Calculations on SrCa2Au3 [P4/mmm, no. 123] with r2SCAN yield a formation enthalpy of -0.79 eV per atom.

With r2SCAN+U, we obtain for CsNiGaF6 [P312, no. 149] a formation enthalpy of -2.79 eV per atom.